Calculated properties

HSE06+BSE run on hexagonal BaInBO3F2 (space group P63/m) finished: n(589 nm) with excitonic effects = 1.823